1. hydrogenated amorphous silicon carbide (a-SiC:H, 42 at.% H, Si40C44H60 cell), reaction Si-Si + HCl → Si-Cl + H-Si of one molecule with one Si-Si bond, for cleavage of one 2.28 Å bond chosen for its low TS energy, with attack on Si bound to 2 C and 2 Si, the leaving-group Si joined to 3 C and 1 Si at 103°, 112° and 117° to the cleaved bond: transition-state theory on r2SCAN+rVV10 (remark: not checked against measurements; the glass is a bond-switching model; other bonds change too; no tunnelling or back reaction) log10 prefactor (s⁻¹, incl. ZPE term, 900 °C) 12.8
2. low-k organosilicate glass (SiCOH) with a 2:3 CH3:Si ratio (Si27C18O45H54 supercell), reaction Si-O + H2S → Si-SH + H-O of one molecule with one Si-O bond, attack at the Si of one SiO3C1 unit, 1.62 Å bond taken as typical, leaving O shared by 2 Si with a bridging angle of 150°: transition-state theory on r2SCAN+rVV10 (remark: not checked against measurements; the glass is a bond-switching model; rough, as the saddle's unstable mode wasn't resolved; no tunnelling or back reaction) log10 prefactor (s⁻¹, incl. ZPE term, 25 °C) 10.9, log10 of the rate constant in s⁻¹ from the pre-reaction complex at 400 °C -5.2, reaction rate per bond at 400 °C in equilibrium with a gas reservoir at 1 bar (log10 of the value in s⁻¹) -10.3, log10 prefactor (s⁻¹, incl. ZPE term, 400 °C) 11.3, log10 of the rate constant in s⁻¹ from the pre-reaction complex at 900 °C 1.9, reaction rate per bond at 900 °C in equilibrium with a gas reservoir at 1 bar (log10 of the value in s⁻¹) -3.8
3. a-SiCN:H with 39 at.% H (modeled as Si36N22C28H54), reaction Si-H + HCl → Si-Cl + H2 of one molecule with one Si-H bond, one representative site: d(Si–H) = 1.5 Å, attacked Si neighbors 1 H + 1 N + 2 C, leaving H neighbors 1 Si: transition-state theory on r2SCAN+rVV10 (remark: not checked against measurements; the glass is a bond-switching model; no tunnelling or back reaction) log10 prefactor (s⁻¹, incl. ZPE term, 900 °C) 12.4